DFT results

tetragonal intermetallic Hf2Au3Cu (P4mm, #99) | HISS | density of states within about 0.2 eV of the Fermi energy: 0.346 states/eV per atom